Calculated properties

According to r2SCAN+rVV10, a free-standing (-101) film of 8 cation layers cut from monoclinic (P21/c) ZrO2 (with 3 HCl taken up on each face per 35 Å² cell) (remark: not checked against measurements) has a spacing between cation layers 1 and 2 (counted from the surface, mean of both faces) of 2.059 Å, a spacing between cation layers 2 and 3 (counted from the surface, mean of both faces) of 2.010 Å, a spacing between cation layers 3 and 4 (counted from the surface, mean of both faces) of 1.991 Å and a spacing between cation layers 4 and 5 (counted from the surface, mean of both faces) of 2.012 Å. According to r2SCAN+rVV10, a freestanding HfO2 membrane with (001) faces and 6 cation layers, derived from the polar oIII polymorph (Pca2_1) (polar axis c, with 1 NH3 taken up on each face per 26 Å² cell, faces named by its polarization as cut) (remark: not checked against measurements; the film left that phase as it relaxed, and what it became depends on the search) has a spacing between cation layers 1 and 2 (counted from the polarization's positive face) of 2.262 Å, a spacing between cation layers 2 and 3 (counted from the polarization's positive face) of 2.824 Å, a spacing between cation layers 3 and 4 (counted from the polarization's positive face) of 2.288 Å, a spacing between cation layers 4 and 5 (counted from the polarization's positive face) of 2.825 Å and a spacing between cation layers 5 and 6 (counted from the polarization's positive face) of 2.262 Å. At the r2SCAN+rVV10 level, a free-standing (111) film of 5 cation layers cut from non-polar orthorhombic (Pbcn) Hf0.5Zr0.5O2 (indexed on a 4.9 × 5.7 × 5.2 Å cell, Hf and Zr in alternate planes, at +3% biaxial strain, bare) (remark: not checked against measurements; it may have no barrier to the lower form; only metastable) shows a spacing between cation layers 1 and 2 (counted from the polarization's positive face) of 2.969 Å, a spacing between cation layers 2 and 3 (counted from the polarization's positive face) of 2.966 Å, a spacing between cation layers 3 and 4 (counted from the polarization's positive face) of 2.971 Å and a spacing between cation layers 4 and 5 (counted from the polarization's positive face) of 2.968 Å.